DFT results

With PBEsol, we obtain for layered perovskite strontium pyroniobate in Cmc2_1 (-4.5% (001) biaxial strain, out-of-plane dimension fixed) a calculated band gap of 2.9 eV. As measured, unstrained Sr2Nb2O7 (layered perovskite, Cmc21) has a band gap of 3.9 eV.